Calculated properties

an isolated slab with 6 metal-atom layers built from bulk ferroelectric Pca21 HfO₂ in the (001) orientation (slab at +1.5% equibiaxial strain, polar axis along [001], coverage of 1 OH⁻ (positive face) and 1 H⁺ (negative face) per 27 Å²) was studied in one-shot HSE06 on r2SCAN+rVV10 orbitals and geometries (remark: not checked against measurements; sensitive to the arrangement of H; the k-mesh can miss a band edge), where its electron affinity (from the bulk band edge, polarization's positive face) equals 1.46 eV and its electron affinity (from the bulk band edge, polarization's negative face) equals 1.16 eV.